Simulation summary

Compound  Space group  System  Theory  Remark  Result  lab value
AgZn3ScSe5 (silver zinc scandium selenide)  R3m, rhombohedral  -  r²SCAN+rVV10  -  magnetic moment 0.00 μ_B/atom  -
CuFeRh4O8 (copper iron rhodium oxide)  F-43m, cubic  -  HSE06 hybrid DFT  -  heat of formation -1.01 eV per atom  -
TaAuSbS5  Pm, monoclinic  -  r²SCAN+rVV10  -  maximum local moment m_max 0.36 μB; saturation magnetization 0.00 T; magnitude of the spin polarisation P at the Fermi energy 0.00 %; energy of the lowest non-ferromagnetic order relative to the ferromagnetic state -11 meV per magnetic atom  -
GaSc4Fe6MnO18  P21/c, monoclinic  -  r²SCAN+U+rVV10  -  density ρ 4.74 g/cm³; energy relative to the most stable decomposition products 63 meV per atom  -
Ga7Ge2 (gallium germanide)  Pmna, orthorhombic  -  r2SCAN meta-GGA  -  density ρ 5.81 g/cm³; energy relative to the most stable decomposition products 44 meV per atom; crystal binding energy relative to isolated atoms 3.03 eV per atom; total density of states (TDOS) at EF 0.19 per eV per atom  -
Al4TaNb3O16 (aluminum tantalum niobium oxide)  P2, monoclinic  -  r2SCAN meta-GGA  -  density ρ 5.68 g/cm³; crystal binding energy relative to isolated atoms 6.74 eV per atom  -
Sc4MgMn  F-43m  -  r2SCAN meta-GGA  -  density ρ 3.13 g/cm³; energy relative to the most stable decomposition products 70 meV per atom; crystal binding energy relative to isolated atoms 3.49 eV per atom; total density of states (TDOS) at EF 0.85 per eV per atom  -
TlSbTe2 (thallium antimony ditelluride)  R-3m, rhombohedral  -  r²SCAN+rVV10  -  density ρ 7.25 g/cm³; crystal binding energy relative to isolated atoms 2.78 eV per atom  density 7.26 g/cm³
Nb3S4 (niobium sulfide)  P63/m, hexagonal  -  r²SCAN+rVV10  -  bulk elastic modulus 99 GPa  -
YScO4  P-1, triclinic  -  r2SCAN meta-GGA  -  density ρ 4.69 g/cm³  -
ScCoNi3As4  R3m  -  r²SCAN+rVV10  -  heat of formation -0.51 eV per atom  -
GaSnSb (gallium tin antimonide)  P63/mmc, hexagonal  (10-12) face  r²SCAN+rVV10  perhaps lowered by a distortion  surface energy σ 0.73 J m⁻²  -